With r2SCAN+rVV10, we obtain for the cubic CdTe(110)/rhombohedral CdCl2(0001) interface an ideal work of separation (W_sep) of 0.143 J/m2, a smallest cross-interface atomic separation of 3.71 Å and an interfacial dipole of 0.0535 eV.
Calculations on P63mc AlN(10-10) on Pnnm RuP2(001) with r2SCAN+rVV10 yield an ideal work of separation (W_sep) of 2.44 J/m2, a smallest cross-interface atomic separation of 1.79 Å and an interfacial dipole of -0.957 eV.
With r2SCAN+rVV10, we obtain for the cubic CaSe(100)/L-Mg2NF(001) interface an ideal work of separation (W_sep) of 1.16 J/m2, a smallest cross-interface atomic separation of 2.50 Å and an interfacial dipole of 0.515 eV.
With r2SCAN+rVV10, we obtain for the hexagonal Ta5N6(0001)/orthorhombic ScAlO3(110) interface (remark: this method failed a lab check: work of separation) an ideal work of separation (W_sep) of 2.75 J/m2.
With r2SCAN+rVV10, we obtain for the rutile-type RuO2(110)/cubic NaCl(100) interface (remark: this method failed a lab check: work of separation) an ideal work of separation (W_sep) of 0.559 J/m2.
Calculations on the pyrochlore-type La2Zr2O7(110)/cubic La2Hf2O7(110) interface with r2SCAN+rVV10 yield an ideal work of separation (W_sep) of 2.84 J/m2, a smallest cross-interface atomic separation of 2.09 Å and an interfacial dipole of -0.124 eV.
With r2SCAN+rVV10, we obtain for the tetragonal TiAl3(112)/α-CaF2(110) interface (remark: this method failed a lab check: work of separation) an ideal work of separation (W_sep) of 0.628 J/m2.
Calculations on the hexagonal Sr(10-11)/cubic ZrN(100) interface with r2SCAN+rVV10 yield an ideal work of separation (W_sep) of 0.862 J/m2, a smallest cross-interface atomic separation of 2.69 Å and a contact potential difference Φ(Sr) − Φ(ZrN) of 0.394 eV.
With r2SCAN+rVV10, we obtain for the ferroelectric orthorhombic HfO2(210)/tetragonal CuAlS2(101) interface an ideal work of separation (W_sep) of 1.89 J/m2, a smallest cross-interface atomic separation of 1.83 Å and an interfacial dipole of -1.94 eV.
Calculations on P-3m1 MgCl2(0001) on Imma Zn2SnO4(101) [spinel (111)] with r2SCAN+rVV10 yield an ideal work of separation (W_sep) of 0.418 J/m2, a smallest cross-interface atomic separation of 2.28 Å and an interfacial dipole of -0.742 eV.
Calculations on the orthorhombic CaZrO3(100)/tetragonal SnO2(100) interface, lattice match 2 with r2SCAN+rVV10 yield an ideal work of separation (W_sep) of 2.10 J/m2, a smallest cross-interface atomic separation of 2.00 Å and an interfacial dipole of -1.79 eV.
With r2SCAN+rVV10, we obtain for the scheelite-type CaWO4(101)/monoclinic LaNbO4(110) interface an ideal work of separation (W_sep) of 1.37 J/m2, a smallest cross-interface atomic separation of 2.29 Å and an interfacial dipole of 0.130 eV.
Calculations on Fm-3m MgO(100) on P-3m1 SrZn2As2(0001), fit 2 with r2SCAN+rVV10 yield an ideal work of separation (W_sep) of 0.628 J/m2, a smallest cross-interface atomic separation of 2.18 Å and an interfacial dipole of -1.51 eV.
Calculations on the hexagonal BeO(11-20)/trigonal Ho2O2Se(0001) interface with r2SCAN+rVV10 yield an ideal work of separation (W_sep) of 1.69 J/m2, a smallest cross-interface atomic separation of 1.59 Å and an interfacial dipole of 0.876 eV.
Calculations on the face-centered cubic Pt(111)/hexagonal HfB2(0001) interface with r2SCAN+rVV10 yield an ideal work of separation (W_sep) of 6.41 J/m2, a smallest cross-interface atomic separation of 2.57 Å and a contact potential difference Φ(Pt) − Φ(HfB2) of 1.04 eV.
Calculations on P63/mmc Ru(0001) on Pnma YAlO3(110) with r2SCAN+rVV10 (remark: this method failed a lab check: work of separation) yield an ideal work of separation (W_sep) of 1.21 J/m2.